We ran r2SCAN meta-GGA on the (001) surface of α-MoSi2 in I4/mmm and found that its work function is 4.6 eV. In the lab, MoSi2 (I4/mmm) shows a work function of 4.73 eV. When monoclinic Sr₃Ca₃Pb₈S₁₄ in Pm, no. 6 is calculated with r²SCAN+rVV10, the volume is 26 Å³/atom. We ran r²SCAN+rVV10 on Cu3Ga5As2Te6 in I-43m and found that its volume is 26 Å³/atom. We ran r2SCAN meta-GGA on monoclinic Ag₂Al₂O₅ in C2/m, no. 12 and found that its calculated least direct gap is 0.45 eV. When monoclinic Cd₂Zn₂PSe₂I in Pc, no. 7 is calculated with r²SCAN+rVV10, the density is 5.23 g/cm³, the energy above competing phases is 23 meV/atom and the cohesive energy is 2.63 eV/atom. We ran HSE06 hybrid DFT on orthorhombic C₅H₆O₂N₂ in Ibam, no. 72 and found that its calculated band gap is 4.5 eV. We ran r2SCAN meta-GGA on orthorhombic Ba₃Y₂O₆ in Cmce, no. 64 and found that its bulk modulus is 89 GPa. We ran r²SCAN+rVV10 on W2MoCl6 in Cmce and found that its magnetic moment is 0.0 μB/atom. When tetragonal In₂SiTe in I-42d, no. 122 is calculated with HSE06+D3, the magnetic moment is 0.0 μB/atom. We ran r²SCAN+rVV10 on BaWS4 in Pnma and found that its volume is 27 Å³/atom. When orthorhombic ordered TiGe₀.₅Si₁.₅ in Pmma, no. 51 is calculated with r²SCAN, at 300 K with vibrations, the volume at 300 K with vibrations by r2SCAN is 14.83 Å³ per atom. When the (001) surface of Ti3Ag2Al4 in I4/mmm (slab: large) is calculated with r2SCAN meta-GGA, the adsorption energy of O by r2SCAN is 0.95 eV. We ran r²SCAN+rVV10 on triclinic Li₃Zn₄In₂AlS₁₀ in P1, no. 1 and found that its bulk modulus is 58 GPa. When Ba4Pm2Cu5TaO14 in P4/mbm is calculated with r2SCAN meta-GGA, the density is 7.08 g/cm³, the energy above competing phases is -4 meV/atom and the states at Fermi level is 0.09 per eV per atom. We ran r2SCAN meta-GGA on an orthorhombic CsLiO(0 0 1) slab in Pnma, no. 62 and found that its semilocal ionisation energy is 2.00 eV and its semilocal electron affinity is -0.78 eV. We ran HSE06 hybrid DFT on monoclinic Cs₁₂Ag₅Bi₆CuBr₃₆ in C2/m, no. 12 and found that its magnetic moment is 0.0 μB/atom. We ran r²SCAN+rVV10 on W4NiSi8P16 in R3m and found that its magnetic moment is 0.0 μB/atom. We ran r²SCAN+rVV10 on TiAl3-type Pd3In in I4/mmm and found that its volume is 16 Å³/atom. We ran r2SCAN meta-GGA on KCaReO5 in P4/nmm and found that its bulk modulus is 42 GPa. We ran r2SCAN meta-GGA on triclinic Rb₂MgZn₂Si₂H₁₀ in P-1, no. 2 and found that its volume is 18 Å³/atom. We ran r²SCAN+rVV10 on monoclinic Cs₂Ba₄Ag₂Au₂₁ in C2/m, no. 12 and found that its formation energy is -0.4 eV/atom. We ran r2SCAN meta-GGA on AuGaO2 in R-3m and found that its volume is 12 Å³/atom. We ran HSE06 hybrid DFT on Na2Si5O11 in Cmc21 and found that its calculated least direct gap is 6.78 eV. When AlVN2 in P63/mmc is calculated with r2SCAN meta-GGA, the formation energy is -1.4 eV/atom.